According to DFT (r2SCAN), an O atom (of a hydroxyl; neighbours Ga at 2.01 Å (which has 5 O), Zn at 2.01 Å (4 O), Zn at 2.10 Å (5 O); H at 0.971 Å; 0.97 Å from the defect) at interstitial H (charge +1; as a hydroxyl; nearest metals Ga at 2.4 Å, Zn at 2.4 Å, Zn at 2.5 Å, Zn at 2.8 Å and Ga at 2.9 Å) in glassy InGaZnO4 (remark: such values missed their lab check; a learned potential made the glass) has a quadrupole coupling C_Q of ¹⁷O of -6.19 MHz and a field-gradient asymmetry η of 0.62.
According to HSE06 on r2SCAN geometries, an O atom (bonded to 2 Ga and 1 Zn at 1.84 to 1.98 Å) in amorphous Ga-Zn oxide (Ga:Zn = 5:1) (defect-free, quenched sample 1) (remark: such values missed their lab check; a learned potential made the glass) has a quadrupole coupling C_Q of ¹⁷O of 6.22 MHz.
According to DFT (r2SCAN), an O atom (bonded to 2 Ga and 1 Zn; 2.91 Å from the defect) at interstitial H (charge -1; as H on metal; nearest metals Zn at 1.7 Å, Zn at 1.7 Å, Zn at 2.4 Å, Zn at 3.1 Å and In at 3.1 Å) in a-InGaZnO (In:Ga:Zn = 1:3:2) (remark: such values missed their lab check; a learned potential made the glass; usually not the lowest form at this charge) has a quadrupole coupling C_Q of ¹⁷O of 5.26 MHz and a field-gradient asymmetry η of 0.60.
According to HSE06 on r2SCAN geometries, an O atom (bonded to 2 In and 2 Zn; 2.25 Å from the defect) at an O vacancy holding two H (charge +2; as one H on metal and a hydroxyl; the missing O was bonded to 4 In; nearest metals In at 1.9 Å, In at 2.2 Å, In at 2.3 Å, In at 2.3 Å and Zn at 3.5 Å) in amorphous In-Zn oxide (In:Zn = 1:1) (remark: such values missed their lab check; a learned potential made the glass) has a quadrupole coupling C_Q of ¹⁷O of 4.59 MHz.